Simulation summary

| Crystal | Symmetry | System | Theory | Remark | Result |
|---|---|---|---|---|---|
| CdBeS2 | Pna21, orthorhombic | - | DFT-r2SCAN | - | formation energy -0.99 eV per atom |
| Mn3CoRu9 | P1, triclinic | - | DFT-r2SCAN | - | volume 13.4 Å³ per atom |
| copper germanium telluride(101) surface | Imm2, orthorhombic | - | RPBE | relaxed again to a volume 9% larger than its try's | adsorption energy of OH by RPBE 0.10 eV; adsorption energy of OOH by RPBE 3.46 eV; adsorption energy of OH less that of OOH by RPBE -3.363 eV |
| Sr2Ir3O8 | R-3m | neutral O vacancy, O-rich | DFT-r2SCAN | - | formation energy 2.78 eV |
| ordered Hf0.875Zr0.125O2 | I-4m2, tetragonal | - | DFT-r2SCAN | - | electronic permittivity by r2SCAN 4.77 |
| CdInPSe | R3m | V on In's site | r2SCAN+rVV10, against HSE06's band edges | - | defect's donor level, below the conduction-band bottom 1.10 eV; defect's deepest level, from the nearer band edge 0.26 eV |
| Ba6La2In4O15 | Cc, monoclinic | - | DFT-r2SCAN | - | bulk modulus 72 GPa |
| Sc3Mg2Os | Cmmm | - | DFT-r2SCAN | - | volume 20.8 Å³ per atom |
| Cu2CdSiSe3S | Cm, monoclinic | - | r2SCAN+rVV10 | - | volume 21.2 Å³ per atom |
| LuWO4 | P2/c, monoclinic | - | r2SCAN+U | - | theoretical least direct gap 1.60 eV; theoretical band gap with spin-orbit coupling 1.53 eV |
| OsAl31 | Pm-3m | - | DFT-r2SCAN | - | formation energy -0.04 eV per atom |
| ordered In0.125Al0.875N | Cm, monoclinic | - | DFT-r2SCAN | - | formation energy -1.39 eV per atom |
| LTT La2CoO4 | - | - | DFT-r2SCAN | - | shear modulus 35 GPa; Young's modulus 97 GPa |
| LiPd2Sn(111) surface | Fm-3m, cubic | - | DFT-r2SCAN | - | surface energy 1.02 J/m² |
| Bi3Nb12SbO36 | Cm, monoclinic | - | r2SCANh | - | volume 13.2 Å³ per atom |
| copper gallium oxide | P21, monoclinic | - | DFT-r2SCAN | - | net magnetic moment 0.00 μB per atom |